Computed values

CaRh3ZnGa (space group P-6m2) by r²SCAN -> D(E_F) 0.47 per eV per atom